Computed values

formula; space group; case; method; result
ZrPtS4; P2/m; -1% biaxial strain in the (100) plane; PBE+D3(BJ); "hole conductivity effective mass (directional harmonic mean) 0.520 m₀; E_strained − E_unstrained 1.984 meV per atom; ⟨σ∥⟩ (tension positive) -1.467 GPa"
cobalt nickel silicide CoNiSi4; R-3m, rhombohedral; -; PBEsol; cell volume per atom 13 Å³/atom
zirconium tin nitride ZrSn2N4; R3m, rhombohedral; -; PBEsol; lowest optical phonon frequency at Γ (imaginary shown as negative) 84.57 1/cm
indium gallium antimonide In2GaSb3; Pm, monoclinic; +3% uniaxial strain along [001]; PET-OMat-S (machine-learned potential); cell volume per atom 35 Å³/atom
Cd2TeS; P4/mmm, tetragonal; -; PBEsol; cell volume per atom 24 Å³/atom
GeHf2O6; C2, monoclinic; +3.6% biaxial strain in the (100) plane, other dimensions held; PBE; me* 0.65 m₀
TaNaO2S; P4/mmm, tetragonal; -; HSE06; theoretical minimum direct band gap 2.286 eV
ZrEuO2S; P4/mmm, tetragonal; -; MACE-MPA-0 (machine-learned potential); lowest optical phonon frequency at Γ (imaginary shown as negative) -165.8 1/cm